an N dangling bond (backed by two Si) with added F near the interface of Si2N2O on Si(001), 3.2 Å into the amorphous Si2N2O from interface 2 / r2SCAN (remark: one site in one model; the site was built around H, so may be tight; a lower structure may be missing; not checked against measurements) / passivation reaction energy (negative if exothermic) exchanging atoms with F2 molecules (Fermi level at mid-gap of Si) -1.40 eV / passivation reaction energy (negative if exothermic) from HF, releasing 1/2 H2 (Fermi level at mid-gap of Si) 1.41 eV
•As≡Ga3 dangling bond with an added F, near the interface of HfO2 on GaAs(110), 1.1 Å into the GaAs from interface 2, the lower (110) face of GaAs against HfO2 / HSE06 (remark: one site in one model; the site was built around H, so may be tight; a lower structure may be missing; the passivant doesn't stay bonded at the defect; the defect moves or rebonds away from this site; its depth differs with its charge; not checked against measurements) / passivation reaction energy (negative if exothermic) exchanging atoms with F2 molecules (Fermi level at mid-gap of GaAs) -4.20 eV / passivation reaction energy (negative if exothermic) from HF, releasing 1/2 H2 (Fermi level at mid-gap of GaAs) -1.30 eV
Ge_3≡Ge• + F near the GeO2/Ge(001) interface, 1.4 Å into the Ge from interface 2 / HSE06 (remark: one site in one model; the site was built around H, so may be tight; a lower structure may be missing; not checked against measurements) / passivation reaction energy (negative if exothermic) exchanging atoms with F2 molecules (Fermi level at mid-gap of Ge) -3.13 eV / passivation reaction energy (negative if exothermic) from HF, releasing 1/2 H2 (Fermi level at mid-gap of Ge) -0.22 eV
an O vacancy with added F near the interface of SiO2 on Si0.75Ge0.25(001) strained to Si, 5.6 Å into the amorphous SiO2 from interface 1 / HISS (remark: one site in one model; not checked against measurements) / passivation reaction energy (negative if exothermic) exchanging atoms with F2 molecules (Fermi level at mid-gap of Si0.75Ge0.25) -4.35 eV / passivation reaction energy (negative if exothermic) from HF, releasing 1/2 H2 (Fermi level at mid-gap of Si0.75Ge0.25) -1.31 eV